First-principles data

- KNaRbIrH6 [F-43m]: r²SCAN volume per atom 14.5 Å^3/atom
- ordered In0.5Al0.5P0.25As0.75 [#115]: r²SCAN calculated electronic band gap 1.37 eV